Computed values

BiSb2Te4 in R-3m, 2D sheet, thickness 1 layer
functional: HSE06+D3(BJ)
work function φ: 4.25 eV

PtNi2Cu5 in I4/mmm, (100) facet, 9.0-Å-thick slab
functional: HISS
work function φ: 4.89 eV

Ba2SrAg in Pnma, (100) facet, 4.2-Å-thick slab
functional: HSE
work function φ: 2.32 eV

Mn3Fe in I4/mmm, (100) facet, 3.5-Å-thick slab
functional: HSE
remark: doubtful: the cells may differ in a second way, such as a distortion that only some of them made, so their differences needn't come from the stated change
work function φ: 3.57 eV

LiCrSe2 in R-3m, (11-20) surface, 3.7 Å film
functional: GGA-PBEsol
work function φ: 4.52 eV

Zr3NO in R-3, (0001) facet, 5.2-Å-thick slab
functional: GGA-PBEsol
work function φ: 4.36 eV

V4W5 in C2/m, (001) facet, 13.0-Å-thick slab
functional: HSE12s
work function φ: 3.44 eV

V3Cr2 in I4/mmm, (001) facet, 14.5-Å-thick slab
functional: GGA-PBEsol
work function φ: 4.08 eV

Sc2MnRh3 in Cmmm, (010) surface, 13.1 Å film
functional: HSEsol
work function φ: 3.95 eV

AuSn2Sb in R-3m, (10-10) facet, 3.6-Å-thick slab
functional: GGA-PBEsol
work function φ: 4.37 eV

Zr2PtNi2 in P4/mbm, (100) facet, 3.4-Å-thick slab
functional: r²SCAN
work function φ: 4.07 eV

Pd2AuAg2In2 in C2/m, (100) facet, 13.7-Å-thick slab
functional: r²SCAN
work function φ: 4.21 eV

Sr5AgZn4 in P4/mmm, (101) facet, 11.2-Å-thick slab
functional: optPBE-vdW
work function φ: 3.17 eV

BaSrMgIn in F-43m, (110) facet, 5.8-Å-thick slab
functional: HSE
work function φ: 2.55 eV

Sc2Ir3Zn in P-3m1, (10-10) facet, 11.5-Å-thick slab
functional: HSE
work function φ: 3.85 eV

CaMg2Cu4 in I4/mmm, (100) facet, 13.1-Å-thick slab
functional: DFT-LDA
work function φ: 4.25 eV